DFT results

Within r2SCAN, from the Fermi surface, C15 LuIr$_{2}$ is found to have an average unscreened plasma frequency of 2.71 eV.

Within r²SCAN, Mn2RuGe [I-4m2] is found to have a largest local moment of 3.57 Bohr magnetons, a volume magnetization μ$_{0M}$ of 0.00 T, an absolute spin polarisation at the Fermi level of 82 % and an E(lowest non-FM order) − E(FM) of -252 meV per magnetic atom.

Ti$_{3}$Zn$_{2}$O [P4$_{1}$32, No. 213] was studied in r2SCAN+rVV10, where its E$_{f}$ equals -1.18 eV atom⁻¹.

Within r²SCAN, CaPtGa$_{3}$ [I4mm, No. 107] is found to have a magnetic moment of 0.00 μB per atom.

Within r²SCAN, HfTaC [Pnma, No. 62] is found to have a volume per atom of 14.9 Å³ per atom.

Within r²SCAN, Ta$_{2}$Nb$_{3}$C$_{4}$ [C2/m, No. 12] is found to have a bulk modulus K of 267 GPa.

Bi$_{17}$In$_{6}$SbO$_{36}$ [P1, No. 1] was studied in r2SCANh, where its theoretical bandgap equals 3.28 eV.

Within r2SCAN+rVV10, a (0001)-oriented surface of Pb$_{2}$SeBr$_{2}$ [P$\bar{3}$m1, No. 164] is found to have an ionisation energy of 6.52 eV.